DFT results

We ran r2SCAN on a neutral Cd vacancy in Cd2TiO4 (space group Fd-3m) (Cd-rich) and found that its defect formation energy is 5.01 eV.